First-principles data

With HSE, we obtain for RbCu9HgMnSb4S13 in P1 a net magnetic moment μ of 0.17 μB/atom.
Calculations on PbF3 in Pmn21 with r²SCAN with spin-orbit coupling yield a r2SCAN spin splitting at the valence band maximum of 2 meV, a CBM spin splitting (r2SCAN) of 0.000 meV, a CBM k-linear spin-splitting strength (r2SCAN+SOC) of 0.14 eV Å, a Rashba-like share of the spin pattern at the bottom of the conduction band (r2SCAN meta-GGA) of 2 % and a single-axis share of the spin texture at the conduction band minimum in r²SCAN of 64 %.
Calculations on the (100) surface plane of ZnSbTe in Pnma, orthorhombic with r²SCAN yield a surface energy σ of 0.13 J/m^2.
With r²SCAN+U, we obtain for Hg4Ti6Ta4O25 in C2, monoclinic a cell volume per atom of 12.6 Å³/atom.